Simulation summary

Q: What does DFT-HSE06 give for ordered Mg0.5Hg0.5S (R-3m)?
A: The calculated direct gap E_g,dir is 3.023 eV.

Q: What does PBE0-1/3+SOC give for Cs3H2F (Immm)?
A: The calculated direct gap E_g,dir is 5.115 eV.

Q: What does HISS+SOC give for Cd3Sb2S4Te2 (R-3m)?
A: The calculated direct gap E_g,dir is 1.432 eV.

Q: What does DFT-HSE06 give for Rb2KTlI4 (P2/m) (+2.4% uniaxial strain along [100])?
A: The calculated direct gap E_g,dir is 4.308 eV.

Q: What does MS2 give for NaBeP (P-6m2)?
A: The calculated direct gap E_g,dir is 2.115 eV.

Q: What does evGW@r²SCAN give for KGaPH (P3m1)?
A: The calculated direct gap E_g,dir is 3.573 eV.

Q: What does DFT-HSE06 give for Cs2RbMg3H9 (R-3m) (-3% uniaxial strain along [11-20])?
A: The calculated direct gap E_g,dir is 4.480 eV, the strain energy per atom is 2.195 meV per atom and the σ_uniaxial (tensile > 0) is -1.475 GPa.

Task: estimate the mTASK result for ordered Mg0.75Zn0.25O (Pm-3m) (-1.5% uniaxial strain along [111]).
Answer: calculated direct gap E_g,dir 5.448 eV